Co substituting for Ru at the Σ5 (310)[001] symmetric tilt grain boundary in CsCl-type RuAl, 1.18 solute atoms per nm² | PBEsol + Landauer transport (remark: the same calculation in r2SCAN missed its lab check on pure metals' clean boundaries; what a magnetic solute adds depends strongly on the functional; may not be converged) | increase in resistance-area product over the clean boundary -0.17 fΩ m² | specific resistance (resistance × area) 2.07 fΩ m² | mean electron reflectance 73.1 % | Landauer conductance per unit cross-sectional area 0.3528 ×10¹⁵ S/m²
single Ir adatom at a close-packed step of fcc Co(100) | RPBE (remark: the same calculation in r2SCAN+rVV10 missed its lab check on barriers; the adatom is metastable, as it's lower once it enters or rearranges the surface) | hopping activation energy on the upper side of the step, on the terrace 1.018 eV | activation energy for adatom hopping along the foot of the step 0.383 eV | descent saddle-point energy for the hop mechanism, relative to the upper-edge adsorption site 1.448 eV | ΔEES for the hopping mechanism, ETS(descent) − ETS(terrace) 0.444 eV | activation energy for step descent via the exchange mechanism, starting at the upper edge 0.783 eV | ESB for descent by exchange (descent transition state relative to terrace transition state) -0.221 eV
clean ruthenium (0001) surface, (ethylcyclopentadienyl)(pyrrolyl)ruthenium adsorbed on a full inhibitor layer of butanethiol (bound by BuSH → C4H9S* + ½ H2; 5.7 per nm²), surface cell area 1.57 nm² | r2SCAN+rVV10 (remark: not checked against measurements) | adsorption energy for molecular (undissociated) adsorption, negative if favourable -0.51 eV
gas-phase reaction ZnH(NEt2) → Zn(NEt2) + H | a collision-limit estimate on ωB97M(2)//PBE0-D3(BJ) (remark: not checked against measurements) | common logarithm of an upper bound on the high-pressure-limit rate constant in s⁻¹ at 200 °C -21.4 | common logarithm of an upper bound on the high-pressure-limit rate constant in s⁻¹ at 300 °C -14.7 | common logarithm of an upper bound on the high-pressure-limit rate constant in s⁻¹ at 400 °C -10.0